Al14ZnSi (space group Amm2) by DFT-r2SCAN → interband imaginary permittivity ε″ at 0.5 eV 239, interband imaginary permittivity ε″ at 0.75 eV 165, interband imaginary permittivity ε″ at 1 eV 97, interband imaginary permittivity ε″ at 1.25 eV 71, interband imaginary permittivity ε″ at 1.5 eV 53, interband imaginary permittivity ε″ at 2 eV 23
AuRbF2 (space group P63/mmc) by DFT-r2SCAN → in-plane (ab) electron effective mass 1.7 m_0, electron effective mass along the c axis 0.70 m_0
Sr3B6O11(OH)2 (space group P-1) by r2SCAN shifted to the HSE06 gap → direct absorption edge (α = 1 μm⁻¹) 7.45 eV, computed absorption edge offset above Eg 0.52 eV, direct absorption edge (α = 10 μm⁻¹) 8.37 eV, absorption coefficient at 589 nm from direct transitions 0.00 per μm, ideal solar cell efficiency η (thickness L = 0.5 μm, direct absorption) 0.0 %
Sr2MgReN4 (space group P21/m) by DFT-r2SCAN → E_f -0.92 eV per atom
BaYBr5 (space group C2/c) by r2SCAN+rVV10 shifted to the HSE06 gap → long-wavelength index of refraction 1.86, clamped-ion dielectric permittivity ε(∞) 3.47, index of refraction n for 589 nm light 1.91, birefringence in the long-wavelength limit 0.052, optical anisotropy Δn (589 nm) 0.058, Abbe number 27
Ba7FeB6O18 (space group R-3) by r2SCAN+U → d ln M/d ln V 0.34, bulk modulus under hydrostatic loading 64.6 GPa
ordered CaIrGa0.5Al0.5 (space group Ibam) by DFT-r2SCAN → Ca 3d partial density of states at the Fermi level per eV per Ca atom 0.27, Ir 5d partial density of states at the Fermi level per eV per Ir atom 0.36, Ga 4s partial density of states at the Fermi level per eV per Ga atom 0.058, Ga 4p partial density of states at the Fermi level per eV per Ga atom 0.31, Al 3p partial density of states at the Fermi level per eV per Al atom 0.24
CoPd2Cu (space group R-3m) by DFT-r2SCAN → average Co Bader charge 0.37 e, average Pd Bader charge -0.27 e, average Cu Bader charge 0.17 e
La6AtO12 (space group R-3) by DFT-HSE06 → size of the largest magnetic moment inside any oxygen atomic sphere 0.14 μB
CsCdPuS3 (space group Cmcm) by r2SCAN+rVV10 → E_f -1.57 eV per atom
Ba4As2Se (space group Fd-3m) by r2SCAN+rVV10 → average volume of barium atoms by Bader partitioning 35.4 Å³, average volume of arsenic atoms by Bader partitioning 53.0 Å³, average volume of selenium atoms by Bader partitioning 63.3 Å³
AuAgSr2 (space group Pmc21) by DFT-r2SCAN → volume-normalized absorption cross section of a small nanosphere in water (400–700 nm) 38 μm²/μm³, volume-normalized absorption cross section of a small nanosphere in water (700–1350 nm) 6.6 μm²/μm³
Ga8Pd2Rh (space group C2/m) by DFT-r2SCAN → interband imaginary permittivity ε″ at 0.5 eV 62, interband imaginary permittivity ε″ at 0.75 eV 55, interband imaginary permittivity ε″ at 1 eV 43, interband imaginary permittivity ε″ at 1.25 eV 39, interband imaginary permittivity ε″ at 1.5 eV 33, interband imaginary permittivity ε″ at 2 eV 22
W2Ca2N5 (space group C2/m) by DFT-r2SCAN → cell volume per atom 14.5 Å³/atom
AuBa2Ge (space group P21/m) by DFT-r2SCAN → ⟨ε2^inter⟩ (800–2500 nm) 15
thallium cobalt trichloride (space group P63/mmc) by r2SCAN+U → average volume of thallium atoms by Bader partitioning 31.6 Å³, average volume of cobalt atoms by Bader partitioning 10.3 Å³, average volume of chlorine atoms by Bader partitioning 27.3 Å³
AuCuLa2 (space group Amm2) by DFT-r2SCAN → cell volume per atom 26.6 Å³/atom
ordered Hf0.25Zr0.75Si (space group Pm) by DFT-r2SCAN → average Hf Bader charge 1.36 e, average Zr Bader charge 1.34 e, average Si Bader charge -1.35 e
SnCu2Hf2 (space group Cmmm) by DFT-r2SCAN → stiffness matrix element C11 220 GPa, stiffness matrix element C12 81.8 GPa, stiffness matrix element C13 112 GPa, stiffness matrix element C22 237 GPa, stiffness matrix element C23 101 GPa, stiffness matrix element C33 138 GPa
C8H8CuN4NaO2Se4 (space group P21/c) by r2SCAN+rVV10 shifted to the HSE06 gap → computed absorption edge offset above Eg 0.24 eV, direct absorption edge (α = 10 μm⁻¹) 2.80 eV, absorption coefficient at 589 nm from direct transitions 1.7 per μm, ideal solar cell efficiency η (thickness L = 0.5 μm, direct absorption) 24.5 %
BiGaIn (space group P21/m) by r2SCAN+rVV10 → lightness (L*) 91, a* (CIELAB colour) 0.00, CIE b* -2, CIELAB chroma 2
BiAtBr4 (space group C2/c) by r2SCAN+rVV10 → E_f -0.54 eV per atom
C5H6NO7V3 (space group P21) by r2SCAN+rVV10 → average N Bader charge -1.37 e, average H Bader charge 0.21 e, average V Bader charge 2.14 e, average C Bader charge 0.20 e, average O Bader charge -1.04 e
Bi2Ge2O7 (space group C2/m) by r2SCAN + SOC → valence-band spin-splitting energy 0.00 meV, α (VB spin splitting) 0.00 eV Å, spin-splitting energy ΔE (CB) 0.00 meV, SOC-induced spin-splitting parameter α (conduction band) 0.00 eV Å
CuPt5Pd4 (space group P4/mmm) by DFT-r2SCAN → ρλ figure of merit along the worst transport axis 8.37 ×10⁻¹⁶ Ω m², transport spin polarisation 8 %
ZnRb4H6 (space group Cm) by DFT-r2SCAN → electron effective mass m* 1.40 m_0
Y2PdTe3 (space group Pnma) by r2SCAN+rVV10 shifted to the HSE06 gap → long-wavelength index of refraction 3.74, clamped-ion dielectric permittivity ε(∞) 14.0, index of refraction n for 589 nm light 4.10, birefringence in the long-wavelength limit 0.279, optical anisotropy Δn (589 nm) 0.578, direct absorption edge (α = 1 μm⁻¹) 0.88 eV
IrNi4Zr (space group F-43m) by DFT-r2SCAN → Zr 4d PDOS per atom integrated over occupied states 3.2, Zr 4d-band center vs. EF (occupied states) -2.86 eV, Ni 3d PDOS per atom integrated over occupied states 8.8, Ni 3d-band center vs. EF (occupied states) -2.04 eV, Ir 5d PDOS per atom integrated over occupied states 8.1, Ir 5d-band center vs. EF (occupied states) -2.71 eV
MnCo3O8 (space group R-3m) by DFT-HSE06 → size of the largest magnetic moment inside any manganese atomic sphere 2.66 μB, size of the largest magnetic moment inside any cobalt atomic sphere 1.07 μB
GaAg2Sr8 (space group Cm) by DFT-r2SCAN → cell volume per atom 42.8 Å³/atom
Ba3Te2Se (space group Immm) by r2SCAN+rVV10 → energy above the convex hull 17 meV atom⁻¹, cohesion energy 4.59 eV per atom, ρ_calc 5.07 g/cm3, formation enthalpy with spin-orbit coupling -2.187 eV per atom
lanthanum zinc titanate (space group R-3) by DFT-r2SCAN → La 5d PDOS per atom integrated over occupied states 1.1, band center ε_5d − E_VBM of occupied La states -2.82 eV, La 4f PDOS per atom integrated over occupied states 0.2, band center ε_4f − E_VBM of occupied La states -1.91 eV, Zn 3d PDOS per atom integrated over occupied states 9.9, band center ε_3d − E_VBM of occupied Zn states -4.27 eV